First-principles data

Calculations on the reaction H* + H* → H2(g) (recombinative desorption) at an atom of a step's edge and the lower terrace's nearest (C-H and Si-H) on H-covered (0001) surface of the 4H polytype of SiC, with bilayer steps (in-plane supercell area 2.62 nm²) with RPBE//r2SCAN+rVV10 (remark: r2SCAN+rVV10 missed its lab check on barriers) yield a barrier height of 3.69 eV and a ΔE‡_rev (adsorbed products) of 0.35 eV.
With transition-state theory with Eckart tunneling on r2SCAN-D4//ωB97X-D3(BJ), we obtain for the ligand redistribution BCl3(g) + BH3(g) → BHCl2(g) + BH2Cl(g) (remark: not checked against measurements; overstated, as the saddle lies below the reactants) a log₁₀ of the rate coefficient in cm³ molecule⁻¹ s⁻¹ at 100 °C in the high-pressure limit of -11.2, a log₁₀ of the rate coefficient in cm³ molecule⁻¹ s⁻¹ at 200 °C in the high-pressure limit of -11.5, a log₁₀ of the rate coefficient in cm³ molecule⁻¹ s⁻¹ at 300 °C in the high-pressure limit of -11.7 and a log₁₀ of the rate coefficient in cm³ molecule⁻¹ s⁻¹ at 400 °C in the high-pressure limit of -11.8.